[r2SCAN with HSE06 band edges] ordered Mg0.5Cd0.5SiAs2 (I-4), v_Cd: unpaired-electron count n_unp at a net charge of +2 = 0.00, unpaired-electron count n_unp at a net charge of 0 = 2, unpaired-electron count n_unp at a net charge of -1 = 1, unpaired-electron count n_unp at a net charge of -2 = 0.00
[r2SCAN+rVV10 with HSE06 band edges] Ag2SnSe2S (Cmc2_1), H_i, defect formation energy minimized over growth conditions: formation energy with the Fermi level at midgap = 1.08 eV
[HSE] zinc-blende ZnSe (F-43m), Mo on Zn's site: zero-phonon line energy E_ZPL for capture of an electron by the defect with charge +2 = 1.62 eV, reorganisation energy λ for electron capture by a centre of charge +2 = 0.40 eV, average phonon energy for electron capture in charge state +2 = 21 meV, lower bound to the Huang-Rhys S factor for electron capture at a centre in charge state +2 = 18.8, classical activation energy for non-radiative electron capture by a centre of charge +2 = 0.92 eV, emission maximum assuming radiative electron capture by a center of charge +2 = 1.22 eV
[r2SCAN with HSE06 band edges] Sr2ScSbO6 (P21/c), Sb vacancy, in the growth that favours it most (remark: further charges may be stable): defect formation energy at the valence band maximum (q = -3) = 13.69 eV, defect formation energy at the valence band maximum (q = -4) = 15.45 eV, defect formation energy at the valence band maximum (q = -5) = 17.79 eV
[r2SCAN with HSE06 band edges] Mg5(BO3)3F (Pnma), N_O, 8d (0.05, 0.55, 0.74), at the defect's most favourable chemical potentials: formation energy with the Fermi level at midgap = 2.14 eV
[r2SCAN with HSE06 band edges] SrAgSF (P4/nmm), O_F (remark: further charges may be stable; The perfect crystal gains by a distortion that a defect or a carrier set off in another calculation, so it is probably unstable at 0 K, and these numbers are for the undistorted form): ε(-/0) − Ev = 0.29 eV, Ec − ε(-/0) = 2.03 eV
[r²SCAN] HoGa2 (P6/mmm), (10-11) surface, ending in Ga over Ho: perpendicular relaxation of the outermost gallium atoms away from the slab's central plane = -0.08 angstrom
[r²SCAN] Gd2B4O9 (P-1), (100) surface, outermost layer O, subsurface half a layer of B, O, Gd, O and 3 O: occupied surface-state energy relative to the VBM = 0.30 eV, depth of empty surface states below the conduction band minimum = 0.35 eV, isotropic part of the surface stress tensor (positive for tension) = 0.6 N/m
[HSE] 6H-Ba3ZnRu2O9, (10-10) surface, outermost layer half a layer of Ba2Zn2, subsurface O, from the bulk band edges: CBM depth below vacuum = 2.51 eV
[HSE] zinc-blende SiGe (F-43m), Sn on Ge's site next to Sn on Ge's site, an ordered alloy (remark: Sn_Ge–Sn_Ge(0) can rearrange into a lower defect): net magnetic moment of the defect with charge 0 = 0 μB
[r²SCAN] Cr3IrN (Pm-3m), (111) surface, outermost layer Cr3Ir, subsurface N and, on the other side, outermost layer N, subsurface Cr3Ir: average surface energy of the two slab faces = 2.42 J m-2, mean surface stress (fxx + fyy)/2 (tension positive) = 0.5 N/m
[r2SCAN+rVV10] PuHBrCl (R3m): cell volume per atom = 22.2 Å^3/atom